Computed values

When orthorhombic CuSm₂BaO₅ (Pnma, orthorhombic) is calculated with r2SCAN+U, the mean atoms-in-molecules (AIM) charge on Ba is 1.55 e, the mean atoms-in-molecules (AIM) charge on Sm is 2.13 e, the mean atoms-in-molecules (AIM) charge on Cu is 1.07 e and the mean atoms-in-molecules (AIM) charge on O is -1.38 e.
When tetragonal In₅Mg₄Sc (P4/mmm, tetragonal) is calculated with DFT (r2SCAN), the mean atoms-in-molecules (AIM) charge on Sc is 1.23 e, the mean atoms-in-molecules (AIM) charge on Mg is 1.44 e and the mean atoms-in-molecules (AIM) charge on In is -1.40 e.
We ran DFT (r2SCAN) on tetragonal Ga₂Cu₄Sr (I4/mcm, tetragonal) and found that its mean atoms-in-molecules (AIM) charge on Sr is 1.34 e, its mean atoms-in-molecules (AIM) charge on Cu is -0.30 e and its mean atoms-in-molecules (AIM) charge on Ga is -0.08 e.
When tetragonal InZn₃Au₁₂ (P4/mmm, tetragonal) is calculated with DFT (r2SCAN), the mean atoms-in-molecules (AIM) charge on Au is -0.25 e, the mean atoms-in-molecules (AIM) charge on Zn is 0.70 e and the mean atoms-in-molecules (AIM) charge on In is 0.91 e.
When orthorhombic LaSe₂S (Cmcm, orthorhombic) is calculated with r2SCAN+rVV10, the mean atoms-in-molecules (AIM) charge on La is 1.83 e, the mean atoms-in-molecules (AIM) charge on Se is -0.28 e and the mean atoms-in-molecules (AIM) charge on S is -1.27 e.
When Ta3VRu (C2/m) is calculated with DFT (r2SCAN), the mean atoms-in-molecules (AIM) charge on Ta is 0.27 e, the mean atoms-in-molecules (AIM) charge on V is 0.51 e and the mean atoms-in-molecules (AIM) charge on Ru is -1.31 e.
When orthorhombic Ag₇Ca₃Ge₄ (Imm2, orthorhombic) is calculated with DFT (r2SCAN), the mean atoms-in-molecules (AIM) charge on Ca is 1.42 e, the mean atoms-in-molecules (AIM) charge on Ag is -0.33 e and the mean atoms-in-molecules (AIM) charge on Ge is -0.49 e.
When rhombohedral AgPd₈Ca₃ (R3m, rhombohedral) is calculated with DFT (r2SCAN), the mean atoms-in-molecules (AIM) charge on Ca is 1.40 e, the mean atoms-in-molecules (AIM) charge on Pd is -0.52 e and the mean atoms-in-molecules (AIM) charge on Ag is -0.01 e.
We ran DFT (r2SCAN) on PrNi4Cd (F-43m) and found that its mean atoms-in-molecules (AIM) charge on Pr is 1.38 e, its mean atoms-in-molecules (AIM) charge on Ni is -0.37 e and its mean atoms-in-molecules (AIM) charge on Cd is 0.11 e.
We ran DFT (r2SCAN) on hexagonal Pt₃Ni (P-6m2, hexagonal) and found that its mean atoms-in-molecules (AIM) charge on Ni is 0.46 e and its mean atoms-in-molecules (AIM) charge on Pt is -0.15 e.
We ran DFT (r2SCAN) on monoclinic IrYbF₇ (P2₁, monoclinic) and found that its mean atoms-in-molecules (AIM) charge on Yb is 2.35 e, its mean atoms-in-molecules (AIM) charge on Ir is 2.25 e and its mean atoms-in-molecules (AIM) charge on F is -0.66 e.
We ran DFT (r2SCAN) on SrIr2Ge2 (I4/mmm) and found that its mean atoms-in-molecules (AIM) charge on Sr is 1.41 e, its mean atoms-in-molecules (AIM) charge on Ir is -0.83 e and its mean atoms-in-molecules (AIM) charge on Ge is 0.12 e.